{"compound": "Al substituting for Co at the Σ3 (112)[1-10] symmetric tilt grain boundary in fluorite CoSi2", "system": "substituting for Co 1.1 Å from the boundary plane, one solute atom per 1.04 nm²", "method": "r2SCAN meta-GGA", "remark": "not checked against measurements", "segregation energy from a substitutional site in bulk CoSi2 (negative if bound) [eV]": -0.59}
{"compound": "amorphous In-Ga-Zn-O (In:Ga:Zn = 1:4:1)", "system": "Zn atom (neighbours O at 1.91, 1.97, 2.11, 2.31 and 2.41 Å; nearest metal Ga at 2.86 Å), pristine structure from quench run 1", "method": "HSE06 ΔSCF on r2SCAN geometries", "remark": "not checked against measurements; a learned potential made the glass", "core-level Zn 2p binding-energy shift (relative to its element's mean in the defect-free film) [eV]": 0.66}
{"compound": "polar orthorhombic (Pca21) HfO₂", "system": "(111) film, -3% biaxial strain, single domain, axis 1 = long axis, axis 3 ∥ P (fluorite reference)", "method": "r2SCAN+rVV10", "remark": "not checked against measurements", "elastic constant C44 [GPa]": 103, "elastic constant C55 [GPa]": 113, "elastic constant C66 [GPa]": 157}
{"compound": "gas-phase reaction HCl + SiH(OSiH3)3 → H2 + SiCl(OSiH3)3", "system": "second reactant: a molecular model of a hydride; surface modeled: silica", "method": "transition-state theory with Eckart tunneling on r2SCAN-D4//ωB97X-D3(BJ)", "remark": "not checked against measurements", "log10 of the rate constant in cm³ molecule⁻¹ s⁻¹ (100 °C, high-pressure limit)": -29.9, "log10 of the rate constant in cm³ molecule⁻¹ s⁻¹ (200 °C, high-pressure limit)": -26.3, "log10 of the rate constant in cm³ molecule⁻¹ s⁻¹ (300 °C, high-pressure limit)": -24.0, "log10 of the rate constant in cm³ molecule⁻¹ s⁻¹ (400 °C, high-pressure limit)": -22.3}